Calculated properties

We ran DFT (PBEsol) on an Al3Cu(110) slab (P4/mmm) (slab thickness = 5.9 Å) and found that its mean distance to the nearest neighbour is 2.623 Å, its distance between the film's outermost nuclei is 4.192 Å and its shortest distance between two atoms is 2.500 Å.
We ran PBE+D3(BJ) on a two-dimensional (2D) nanosheet of InSbSeTe2 (R3m) (thickness of 2 layers) and found that its mean distance to the nearest neighbour is 2.930 Å, its height between the outermost atoms is 16.43 Å and its mean spacing of the layers is 9.632 Å.
When a SrSbBr(100) slab (Fdd2) (slab thickness = 6.2 Å) is calculated with DFT (PBEsol) (remark: doubtful: the cells may differ in a second way, such as a distortion that only some of them made, so their differences needn't come from the stated change), the mean distance to the nearest neighbour is 2.911 Å, the distance between the film's outermost nuclei is 4.104 Å and the shortest distance between two atoms is 2.670 Å.
We ran r²SCAN+D3(BJ) on a two-dimensional (2D) nanosheet of BiSbSe2Te (R3m) (thickness of 2 layers) and found that its mean distance to the nearest neighbour is 2.931 Å, its height between the outermost atoms is 16.99 Å and its mean spacing of the layers is 9.972 Å.
When a TlNi2S2(101) slab (I4/mmm) (slab thickness = 3.6 Å) is calculated with DFT (r2SCAN), the mean distance to the nearest neighbour is 2.322 Å, the distance between the film's outermost nuclei is 2.436 Å and the shortest distance between two atoms is 2.089 Å.
We ran DFT (PBEsol) on a CoMn2(001) slab (Fmmm) (slab thickness = 18.0 Å) and found that its mean distance to the nearest neighbour is 2.383 Å, its distance between the film's outermost nuclei is 16.01 Å and its shortest distance between two atoms is 2.374 Å.
We ran PBE+D3(BJ) on a two-dimensional (2D) nanosheet of skippenite (Bi2Se2Te) (thickness of 2 layers) and found that its mean distance to the nearest neighbour is 2.943 Å, its height between the outermost atoms is 16.98 Å and its mean spacing of the layers is 9.689 Å.
When the (100) surface of Ti3Ta2NbC6 (C2/m) (4.7 Å film) is calculated with DFT (PBE), the mean distance to the nearest neighbour is 2.147 Å, the distance between the film's outermost nuclei is 3.153 Å and the shortest distance between two atoms is 2.089 Å.
When a two-dimensional (2D) nanosheet of ordered WS1.25Se0.75 (Cm) (thickness of 2 layers) is calculated with PBE+D3(BJ), the mean distance to the nearest neighbour is 2.439 Å, the height between the outermost atoms is 9.499 Å and the mean spacing of the layers is 6.191 Å.
We ran DFT (PBE) on a TiZrN(010) slab (Cmmm) (slab thickness = 3.8 Å) and found that its mean distance to the nearest neighbour is 2.115 Å, its distance between the film's outermost nuclei is 2.888 Å and its shortest distance between two atoms is 2.084 Å.
We ran DFT (PBE) on a SnLa3(111) slab (Pm-3m) (slab thickness = 5.8 Å) and found that its mean distance to the nearest neighbour is 3.324 Å, its distance between the film's outermost nuclei is 2.752 Å and its shortest distance between two atoms is 3.324 Å.
When an ordered PtGe0.5Si0.5(100) slab (Pmn2_1) (slab thickness = 3.6 Å) is calculated with DFT (PBEsol), the mean distance to the nearest neighbour is 2.433 Å, the distance between the film's outermost nuclei is 2.977 Å and the shortest distance between two atoms is 2.395 Å.
We ran DFT (PBEsol) on a hexagonal Na3Sb(10-11) slab (P6_3/mmc) (slab thickness = 8.3 Å) and found that its mean distance to the nearest neighbour is 3.126 Å, its distance between the film's outermost nuclei is 8.696 Å and its shortest distance between two atoms is 3.046 Å.
When a (001) film of ThSb (about 13 Å thick, with As for the outermost Sb) is calculated with DFT (PBEsol), the mean distance to the nearest neighbour is 3.017 Å, the height between the outermost atoms is 9.469 Å and the distance from a replaced site to the nearest atom of the rest of the film is 2.995 Å.
We ran DFT (PBE) on a ZnMg2(001) slab (C2/c) (slab thickness = 10.0 Å) and found that its mean distance to the nearest neighbour is 2.929 Å, its distance between the film's outermost nuclei is 7.705 Å and its shortest distance between two atoms is 2.914 Å.
When the (10-10) surface of CoNi (R-3m) (4.9 Å film) is calculated with DFT (PBEsol), the mean distance to the nearest neighbour is 2.375 Å, the distance between the film's outermost nuclei is 4.066 Å and the shortest distance between two atoms is 2.350 Å.
We ran DFT (PBEsol) on an YCeAg2Se4(100) slab (C2/m) (slab thickness = 18.5 Å) and found that its mean distance to the nearest neighbour is 2.737 Å, its distance between the film's outermost nuclei is 16.62 Å and its shortest distance between two atoms is 2.534 Å.
We ran DFT (PBEsol) on a GaSc2N3(110) slab (I4/mmm) (slab thickness = 6.6 Å) and found that its mean distance to the nearest neighbour is 2.122 Å, its distance between the film's outermost nuclei is 4.412 Å and its shortest distance between two atoms is 2.031 Å.
When a MnP-type IrSi(100) slab (Pnma) (slab thickness = 8.3 Å) is calculated with DFT (PBEsol), the mean distance to the nearest neighbour is 2.384 Å, the distance between the film's outermost nuclei is 7.277 Å and the shortest distance between two atoms is 2.357 Å.
When a FeB-type ZrSi(001) slab (slab thickness = 5.3 Å) is calculated with DFT (r2SCAN), the mean distance to the nearest neighbour is 2.564 Å, the distance between the film's outermost nuclei is 4.128 Å and the shortest distance between two atoms is 2.406 Å.
When the (001) surface of NiB (Cmcm) (4.5 Å film) is calculated with DFT (PBE), the mean distance to the nearest neighbour is 1.932 Å, the distance between the film's outermost nuclei is 2.861 Å and the shortest distance between two atoms is 1.790 Å.
We ran DFT (LDA) on the (010) surface of PtPdSi2 (Pmn21) (11.1 Å film) and found that its mean distance to the nearest neighbour is 2.393 Å, its distance between the film's outermost nuclei is 9.992 Å and its shortest distance between two atoms is 2.353 Å.
When the (100) surface of SrSnP (P4/nmm) (10.8 Å film) is calculated with DFT (PBEsol), the mean distance to the nearest neighbour is 2.631 Å, the distance between the film's outermost nuclei is 8.599 Å and the shortest distance between two atoms is 2.409 Å.
When a Zr2HfN3(10-10) slab (P-3m1) (slab thickness = 11.1 Å) is calculated with DFT (PBEsol), the mean distance to the nearest neighbour is 2.165 Å, the distance between the film's outermost nuclei is 9.800 Å and the shortest distance between two atoms is 2.019 Å.
We ran DFT (PBE) on an AlScO3(11-20) slab (R3c) (slab thickness = 7.7 Å) and found that its mean distance to the nearest neighbour is 1.886 Å, its distance between the film's outermost nuclei is 6.717 Å and its shortest distance between two atoms is 1.810 Å.
We ran DFT (PBE) on a rock-salt ScN(110) slab (Fm-3m) (slab thickness = 9.6 Å) and found that its mean distance to the nearest neighbour is 2.120 Å, its distance between the film's outermost nuclei is 7.746 Å and its shortest distance between two atoms is 2.094 Å.
We ran DFT (PBE) on a sheet of Co2ICl3 and found that its mean distance to the nearest neighbour is 2.499 Å, its height between the outermost atoms is 3.031 Å, its lattice constant a is 3.677 Å, its lattice constant b is 6.329 Å, its mean distance from Cl to its 3 nearest neighbours is 2.456 Å and its mean distance from I to its 3 nearest neighbours is 2.762 Å.
We ran DFT (LDA) on a SnMg2Li(010) slab (Cm) (slab thickness = 4.9 Å) and found that its mean distance to the nearest neighbour is 2.940 Å, its distance between the film's outermost nuclei is 3.503 Å and its shortest distance between two atoms is 2.889 Å.
We ran DFT (PBEsol) on an ordered Na0.75Li0.25S(11-20) slab (P-6m2) (slab thickness = 8.6 Å) and found that its mean distance to the nearest neighbour is 2.409 Å, its distance between the film's outermost nuclei is 6.857 Å and its shortest distance between two atoms is 2.147 Å.
We ran DFT (PBEsol) on a GaAgCaSb2(11-20) slab (P3m1) (slab thickness = 9.1 Å) and found that its mean distance to the nearest neighbour is 2.758 Å, its distance between the film's outermost nuclei is 7.925 Å and its shortest distance between two atoms is 2.604 Å.
When the (110) surface of TiWSi4 (F222) (6.1 Å film) is calculated with DFT (PBEsol), the mean distance to the nearest neighbour is 2.444 Å, the distance between the film's outermost nuclei is 5.489 Å and the shortest distance between two atoms is 2.359 Å.
We ran DFT (PBEsol) on the (110) surface of B2 CoFe (Pm-3m) (11.9 Å film) and found that its mean distance to the nearest neighbour is 2.391 Å, its distance between the film's outermost nuclei is 9.955 Å and its shortest distance between two atoms is 2.326 Å.